DFT results

Q: What does r2SCAN+rVV10 give for KPbNbTcO6 [P4mm, tetragonal]?
A: The maximum local moment m_max is 1.46 Bohr magnetons, the net magnetization is 0.00 T and the lowest energy among non-FM spin configurations, referenced to FM is -351 meV per magnetic atom.

Task: estimate the r²SCAN result for SrNi5Si3 [Cmcm, orthorhombic].
Answer: E_f -0.59 eV/atom

Q: What does HSE give for KBiHf2O6 [R3, rhombohedral]?
A: The computed bandgap is 4.74 eV.

Task: estimate the r2SCAN+rVV10 result for Cs2MnCrO4 [Cmc2_1, orthorhombic].
Answer: density ρ 4.72 g/cm3, decomposition energy (negative if stable) 33 meV atom⁻¹ and E_coh 4.56 eV/atom